compound, system, method, remark, result
pristine Ru(0001) surface, "reaction SiCl4 → SiCl3* + Cl* (dissociative adsorption), 1.01 nm² cell", transition-state theory on r2SCAN+rVV10, this method missed its lab check on barriers, "log10 of the rate constant of crossing the barrier in s⁻¹ (from the adsorbed state, 100 °C) 9.5; log10 of the rate constant of crossing the barrier in s⁻¹ (from the adsorbed state, 200 °C) 10.2; log10 of the rate constant of crossing the barrier in s⁻¹ (from the adsorbed state, 300 °C) 10.6; log10 of the rate constant of crossing the barrier in s⁻¹ (from the adsorbed state, 400 °C) 10.9"
an isolated pair of neutral Sr and Zr atoms, "lowest electronic state found, spin-unrestricted", scalar-relativistic PBE0, unlike r2SCAN's, net number of unpaired spins (1.2 Å apart) 4; net number of unpaired spins (2 Å apart) 0.00
"N/MoSi₂(101̄1) (atomic adlayer, Si-terminated hexagonal-phase substrate)", 1.07 nm² cell, rev-vdW-DF2, "not checked against measurements; the surface itself rearranges; a forced packing, past saturation", "mean formation energy per adsorbate (15.0 per nm², against N2(g)) -0.68 eV"
C₂H₅ on the Al/Ni-terminated (110) surface of NiAl, -, RPBE//rev-vdW-DF2, the same calculation in rev-vdW-DF2 missed its lab check, formation energy (against CH4(g) and H2(g)) 2.09 eV